Calculated properties

| compound | space group | system | method | average nearest-neighbor distance [Å] | film thickness (nucleus to nucleus) [Å] | minimum atomic pair distance r_min [Å] |
|---|---|---|---|---|---|---|
| MgY2 | Cmcm, no. 63 | (001) slab, 5.4 Å thick film | r2SCAN meta-GGA | 3.242 | 3.672 | 3.184 |
| TiCrC | R3m, no. 160 | (11-20) slab, 8.9 Å thick film | r2SCAN meta-GGA | 1.960 | 7.562 | 1.859 |